DFT results

[PBEsol on r²SCAN+rVV10 geometries] anatase TiO2 with 1 Hf for Ti in 8 formula units, (101) film at -2% biaxial strain, space group Cm, the ideal anatase cell's axes (remark: not checked against measurements): mean Born effective charge of O along a = -3.06 e, mean Born effective charge of O along b = -3.28 e, mean Born effective charge of O along c = -2.75 e